Calculated properties

Crystal	Symmetry	Functional	Result	lab value
Ag2O4W	Fd-3m, #227	GGA-PBEsol	density ρ 7.73 g/cc	Ag2O4W (high-temperature, Pnn2): density = 7.88 g/cm³
Rb2AgNbS4	Fddd	r2SCAN+rVV10	density ρ 3.59 g/cc; E_hull (compound itself excluded from the hull) 24 meV atom⁻¹; atomization energy per atom 4.15 eV/atom	-
Cl4Re	Fdd2, #43	r2SCAN+rVV10	density ρ 4.80 g/cc; E_hull (compound itself excluded from the hull) 44 meV atom⁻¹; atomization energy per atom 3.50 eV/atom	-
MnPdSb	P4/nmm, #129	r2SCAN meta-GGA	density ρ 8.31 g/cc; E_hull (compound itself excluded from the hull) 80 meV atom⁻¹; atomization energy per atom 3.69 eV/atom; total DOS at the Fermi energy 0.32 per eV per atom	-